Simulation summary

When Sn3CaO4 in Cm is calculated with rev-vdW-DF2, the ρ_calc is 5.569 g cm⁻³, the mean distance to the closest neighbouring atom is 2.172 angstrom, the unit-cell parameter a is 4.945 angstrom, the lattice constant b is 4.692 angstrom, the c lattice constant is 11.92 angstrom and the conventional unit cell angle β is 97.30 deg. We ran PBE+D3(BJ) on CuScAsCl in R3m and found that its ρ_calc is 4.119 g cm⁻³, its mean distance to the closest neighbouring atom is 2.454 angstrom, its unit-cell parameter a is 3.827 angstrom, its c lattice constant is 20.87 angstrom and its mean Sc-site bond distance (CN = 6) is 2.671 angstrom. We ran rev-vdW-DF2 on SnMoTe4 in P2/m and found that its ρ_calc is 6.986 g cm⁻³, its mean distance to the closest neighbouring atom is 2.770 angstrom, its unit-cell parameter a is 6.144 angstrom, its lattice constant b is 3.699 angstrom, its c lattice constant is 7.620 angstrom and its conventional unit cell angle β is 95.59 deg. We ran DFT-PBEsol on ordered Ga0.5Al0.5N in I41/amd and found that its ρ_calc is 5.841 g cm⁻³, its mean distance to the closest neighbouring atom is 2.036 angstrom, its unit-cell parameter a is 4.135 angstrom, its c lattice constant is 8.297 angstrom and its shortest distance between gallium and a neighbouring atom is 2.068 angstrom. When chalcopyrite MgSnAs2 in I-42d is calculated with DFT-r2SCAN, the ρ_calc is 4.402 g cm⁻³, the mean distance to the closest neighbouring atom is 2.617 angstrom, the unit-cell parameter a is 6.087 angstrom, the c lattice constant is 11.93 angstrom and the mean Sn-site bond distance (CN = 4) is 2.619 angstrom. We ran DFT-PBEsol on 2H-GaCuO2 in P63/mmc and found that its ρ_calc is 6.303 g cm⁻³, its mean distance to the closest neighbouring atom is 1.879 angstrom, its unit-cell parameter a is 2.967 angstrom, its c lattice constant is 11.42 angstrom and its shortest distance between copper and a neighbouring atom is 1.842 angstrom. When GaCuO2 (R-3m) is measured, the density is 6.034 g/cm³ (X-ray). We ran DFT-PBEsol on ordered Mg0.25Cd0.25Zn0.5S in Pm and found that its ρ_calc is 3.845 g cm⁻³, its mean distance to the closest neighbouring atom is 2.361 angstrom, its unit-cell parameter a is 6.368 angstrom, its lattice constant b is 3.908 angstrom, its c lattice constant is 6.866 angstrom and its conventional unit cell angle β is 90.17 deg. We ran DFT-PBEsol on PbSi4C5 in P3m1 and found that its ρ_calc is 5.374 g cm⁻³, its mean distance to the closest neighbouring atom is 1.908 angstrom, its unit-cell parameter a is 3.197 angstrom, its c lattice constant is 13.25 angstrom and its mean Pb-site bond distance (CN = 4) is 2.164 angstrom. We ran DFT-PBE on TaCuO3 in Cmcm (remark: doubtful) and found that its ρ_calc is 5.831 g cm⁻³, its unit-cell parameter a is 8.041 angstrom and its mean Cu-site bond distance (CN = 4) is 2.305 angstrom. We ran DFT-PBEsol on rocksalt YbSe in Fm-3m (+1% biaxial strain in the (001) plane) and found that its ρ_calc is 8.451 g cm⁻³ and its (001) out-of-plane strain is -0.203 %. We ran DFT-PBEsol on Mn in Fm-3m and found that its ρ_calc is 8.813 g cm⁻³, its mean distance to the closest neighbouring atom is 2.446 angstrom, its unit-cell parameter a is 3.460 angstrom and its mean Mn-site bond distance (CN = 12) is 2.446 angstrom. When Mn (cubic (complex), I-43m) is measured, the density is 7.44 g/cm³ (295 K). We ran DFT-PBEsol on AlGaAsN in I212121 and found that its ρ_calc is 4.878 g cm⁻³, its mean distance to the closest neighbouring atom is 2.072 angstrom, its unit-cell parameter a is 5.073 angstrom, its lattice constant b is 5.097 angstrom, its c lattice constant is 9.777 angstrom and its mean Al-site bond distance (CN = 2) is 1.927 angstrom.